Relaxed structures from a DFT study of the etch step *Zn + *SH + HF(g) → *Zn-F + H2S(g) (HF turning SH into H2S) on zinc-blende ZnS(110), with one H2S for each top Zn, a third of them split into SH and H

They can include metastable forms and reference structures, such as a clean host or a free molecule. Learned potentials proposed many of the starting structures, and made any amorphous part.

A slab (FH13S36Zn30), relaxed in r2SCAN+rVV10 with the first 24 atoms held:
80
Lattice="11.3905 0 0 0 10.7391 0 0 0 25" pbc="T T F"
S 1.895 3.932 6.009
S 5.694 3.935 6.002
S 9.492 3.94 6
S 1.895 9.301 6.009
S 5.688 9.309 6
S 9.487 9.304 6.002
Zn 0.001 4.998 6.58
Zn 3.793 4.993 6.576
Zn 7.592 4.996 6.572
Zn 3.789 10.368 6.58
Zn 7.589 10.366 6.572
Zn 11.387 10.363 6.576
Zn 5.689 2.686 7.943
Zn 9.492 2.686 7.937
Zn 5.689 8.055 7.937
Zn 9.491 8.056 7.943
Zn 1.89 2.691 7.958
Zn 1.901 8.06 7.958
S 3.791 1.343 8.073
S 7.591 1.341 8.067
S 11.386 1.336 8.069
S -0.001 6.712 8.073
S 3.794 6.706 8.069
S 7.59 6.71 8.067
S 1.896 4.001 9.928
S 5.701 4.015 9.9
S 9.492 4.004 9.911
S 1.882 9.382 9.917
S 5.691 9.364 9.913
S 9.488 9.354 9.928
Zn 3.786 5.355 9.984
Zn 7.61 5.365 9.973
Zn 11.389 5.359 9.988
Zn 3.8 10.715 9.976
Zn 7.595 10.714 9.971
Zn 11.361 10.73 9.974
Zn 5.692 2.607 11.73
S 11.375 1.369 11.827
S 7.591 6.718 11.847
Zn 1.893 7.989 11.764
S 3.783 1.331 11.852
S 7.607 1.318 11.861
Zn 1.898 2.736 11.889
Zn 9.468 2.739 11.865
S 3.797 6.702 11.866
S 11.388 6.67 11.901
Zn 5.687 8.092 11.869
Zn 9.512 8.071 11.882
S 5.616 4.132 13.557
S 1.942 9.545 13.587
Zn 11.246 10.719 13.648
Zn 11.381 5.172 13.709
Zn 7.676 5.336 13.683
Zn 7.661 10.563 13.651
Zn 4.021 0.079 13.792
S 9.442 3.928 13.84
Zn 3.556 5.447 13.827
S 5.748 9.32 13.808
S 1.877 3.89 13.861
S 9.534 9.256 13.856
H 5.509 3.314 14.625
H 1.977 8.764 14.686
H 6.911 7.787 15.022
H 8.367 2.319 15.094
H 0.832 2.274 15.158
H 10.899 7.658 15.228
H 4.205 7.754 15.187
S 11.252 1.408 15.597
H 6.52 1.693 15.58
S 7.785 1.222 15.681
S 3.648 6.659 15.745
S 7.378 6.676 15.679
S 4.017 1.276 15.758
S 11.343 6.494 15.769
H 1.286 6.831 15.754
H 6.089 6.296 15.935
H 0.71 0.619 16.302
H 4.839 0.402 16.367
H 2.675 0.01 16.551
F 2.01 10.123 16.871

A slab (FH13S36Zn30), relaxed in r2SCAN+rVV10 with the first 24 atoms held:
80
Lattice="11.3905 0 0 0 10.7391 0 0 0 25" pbc="T T F"
S 1.895 3.932 6.009
S 5.694 3.935 6.002
S 9.492 3.94 6
S 1.895 9.301 6.009
S 5.688 9.309 6
S 9.487 9.304 6.002
Zn 0.001 4.998 6.58
Zn 3.793 4.993 6.576
Zn 7.592 4.996 6.572
Zn 3.789 10.368 6.58
Zn 7.589 10.366 6.572
Zn 11.387 10.363 6.576
Zn 5.689 2.686 7.943
Zn 9.492 2.686 7.937
Zn 5.689 8.055 7.937
Zn 9.491 8.056 7.943
Zn 1.89 2.691 7.958
Zn 1.901 8.06 7.958
S 3.791 1.343 8.073
S 7.591 1.341 8.067
S 11.386 1.336 8.069
S -0.001 6.712 8.073
S 3.794 6.706 8.069
S 7.59 6.71 8.067
S 1.894 4.004 9.926
S 5.7 4.018 9.895
S 9.488 4 9.915
S 1.886 9.376 9.921
S 5.69 9.362 9.915
S 9.492 9.361 9.92
Zn 3.785 5.357 9.988
Zn 7.609 5.365 9.971
Zn 11.384 5.357 9.986
Zn 3.799 10.717 9.98
Zn 7.594 10.711 9.971
Zn 11.369 10.732 9.977
Zn 5.701 2.59 11.707
S 11.379 1.37 11.831
S 7.593 6.725 11.838
Zn 1.89 7.994 11.781
S 3.788 1.328 11.853
S 7.604 1.295 11.872
Zn 1.906 2.729 11.881
Zn 9.464 2.715 11.859
S 3.799 6.704 11.879
S 11.378 6.687 11.888
Zn 5.688 8.106 11.882
Zn 9.502 8.092 11.876
S 5.67 4.107 13.536
S 1.95 9.56 13.577
Zn 11.271 10.707 13.649
Zn 11.369 5.204 13.687
Zn 7.702 5.35 13.675
Zn 7.6 10.545 13.681
Zn 4.026 0.104 13.839
S 1.87 3.937 13.835
S 9.454 3.917 13.831
Zn 3.619 5.401 13.788
S 5.705 9.278 13.843
S 9.52 9.284 13.846
H 5.567 3.264 14.591
H 1.927 8.869 14.737
H 6.897 7.783 15.005
H 8.01 2.316 15.143
H 1.037 2.141 15.173
H 10.498 2.217 15.218
H 3.436 2.433 15.178
H 10.421 7.559 15.185
S 7.506 6.724 15.642
S 7.625 1.153 15.726
S 0.048 1.329 15.65
S 4.052 1.364 15.725
H 6.263 1.446 15.702
S 3.97 6.37 15.85
S 11.054 6.485 15.752
H 0.808 7.178 15.945
H 6.274 6.254 16.01
H 2.814 7.802 16.434
H 3.392 5.37 16.537
F 2.122 8.468 16.624

A slab (FH13S36Zn30), relaxed in r2SCAN+rVV10 with the first 24 atoms held:
80
Lattice="11.3905 0 0 0 10.7391 0 0 0 25" pbc="T T F"
S 1.895 3.932 6.009
S 5.694 3.935 6.002
S 9.492 3.94 6
S 1.895 9.301 6.009
S 5.688 9.309 6
S 9.487 9.304 6.002
Zn 0.001 4.998 6.58
Zn 3.793 4.993 6.576
Zn 7.592 4.996 6.572
Zn 3.789 10.368 6.58
Zn 7.589 10.366 6.572
Zn 11.387 10.363 6.576
Zn 5.689 2.686 7.943
Zn 9.492 2.686 7.937
Zn 5.689 8.055 7.937
Zn 9.491 8.056 7.943
Zn 1.89 2.691 7.958
Zn 1.901 8.06 7.958
S 3.791 1.343 8.073
S 7.591 1.341 8.067
S 11.386 1.336 8.069
S -0.001 6.712 8.073
S 3.794 6.706 8.069
S 7.59 6.71 8.067
S 1.893 4 9.93
S 5.71 4.015 9.9
S 9.489 3.994 9.919
S 1.882 9.384 9.906
S 5.689 9.362 9.914
S 9.49 9.361 9.93
Zn 11.362 0 9.984
Zn 3.79 5.342 9.977
Zn 7.616 5.37 9.975
Zn 11.381 5.351 9.981
Zn 3.8 10.717 9.975
Zn 7.593 10.714 9.972
Zn 5.699 2.612 11.734
Zn 1.899 7.959 11.724
S 3.785 1.344 11.838
S 11.38 1.37 11.849
S 7.597 6.731 11.845
S 7.6 1.305 11.871
Zn 1.899 2.748 11.907
Zn 9.462 2.718 11.874
S 3.804 6.685 11.863
S 11.373 6.68 11.884
Zn 5.684 8.093 11.872
Zn 9.508 8.102 11.9
S 1.976 9.517 13.512
S 5.62 4.141 13.565
Zn 11.35 5.153 13.637
Zn 7.694 5.334 13.667
Zn 7.67 10.543 13.66
Zn 11.298 10.696 13.652
Zn 4.017 0.09 13.779
S 9.428 3.898 13.85
Zn 3.521 5.419 13.808
S 5.738 9.317 13.813
S 1.841 3.901 13.881
S 9.557 9.264 13.887
H 5.555 3.319 14.633
H 1.963 8.768 14.63
H 6.948 7.782 15.027
H 4.456 7.662 15.137
H 8.162 2.304 15.156
S 3.888 1.408 15.643
S 0.265 1.175 15.727
S 7.686 1.157 15.723
H 1.645 1.321 15.655
H 6.364 1.503 15.663
S 3.824 6.631 15.747
S 7.468 6.689 15.67
S 11.059 6.356 15.812
H 0.442 7.46 15.819
H 6.206 6.271 15.978
H 0.625 5.619 16.409
H 0.368 0.048 16.458
H 4.139 0.398 16.498
H 2.54 7.909 16.497
F 1.891 8.602 16.731

A slab (FH11S35Zn30), relaxed in r2SCAN+rVV10 with the first 24 atoms held:
77
Lattice="11.3905 0 0 0 10.7391 0 0 0 25" pbc="T T F"
S 1.895 3.932 6.009
S 5.694 3.935 6.002
S 9.492 3.94 6
S 1.895 9.301 6.009
S 5.688 9.309 6
S 9.487 9.304 6.002
Zn 0.001 4.998 6.58
Zn 3.793 4.993 6.576
Zn 7.592 4.996 6.572
Zn 3.789 10.368 6.58
Zn 7.589 10.366 6.572
Zn 11.387 10.363 6.576
Zn 5.689 2.686 7.943
Zn 9.492 2.686 7.937
Zn 5.689 8.055 7.937
Zn 9.491 8.056 7.943
Zn 1.89 2.691 7.958
Zn 1.901 8.06 7.958
S 3.791 1.343 8.073
S 7.591 1.341 8.067
S 11.386 1.336 8.069
S -0.001 6.712 8.073
S 3.794 6.706 8.069
S 7.59 6.71 8.067
S 1.894 3.999 9.943
S 5.708 4.01 9.913
S 9.484 3.99 9.906
Zn 3.795 5.344 9.946
S 1.892 9.387 9.908
S 5.687 9.357 9.925
S 9.488 9.358 9.923
Zn 11.374 5.349 9.984
Zn 7.614 5.375 9.985
Zn 3.813 10.729 9.989
Zn 7.587 10.711 9.977
Zn 11.364 10.722 9.97
Zn 1.848 7.98 11.736
S 11.382 1.348 11.832
Zn 5.73 2.603 11.751
Zn 9.448 2.691 11.841
S 3.806 6.749 11.814
S 7.594 1.266 11.893
S 3.79 1.354 11.861
Zn 1.871 2.712 11.907
S 7.592 6.716 11.856
S 11.361 6.669 11.89
Zn 5.745 8.146 11.932
Zn 9.486 8.096 11.895
Zn 3.609 5.057 13.264
S 1.957 9.521 13.549
S 5.7 4.149 13.622
Zn 11.316 5.163 13.684
Zn 7.592 10.513 13.748
Zn 11.266 10.71 13.66
Zn 4.07 0.078 13.798
S 9.466 3.836 13.801
Zn 7.861 5.43 13.751
S 1.848 3.912 13.906
S 5.7 9.257 13.907
S 9.535 9.289 13.859
H 5.415 3.301 14.64
H 1.948 8.725 14.631
H 8.063 2.381 15.071
H 10.285 7.503 15.211
F 7.967 6.419 15.301
S 3.845 1.416 15.645
S 7.702 1.236 15.715
S 0.172 1.267 15.696
H 1.559 1.291 15.72
H 6.367 1.514 15.728
S 10.977 6.452 15.749
H 0.757 7.116 15.747
H 7.986 7.833 16.415
H 0.094 0.196 16.51
H 4.255 0.46 16.501
S 8.189 8.864 17.281
H 7.8 8.14 18.342
